Simulation summary

a Si dangling bond (backed by three N) near the interface of Si3N4 on the polar faces of GaN, 1.0 Å into the amorphous Si3N4 from interface 2, the N face, (000-1), of GaN against Si3N4, total charge 0, reaction: Si• + H2S → Si-SH + H by LC-ωPBE (remark: one path at one site in one model; the bonds that change differ from those named; the end was held apart, and is no minimum; the path dips below its end; not checked against measurements) → final-state energy relative to the isolated neutral dangling bond and gas-phase H₂S 1.50 eV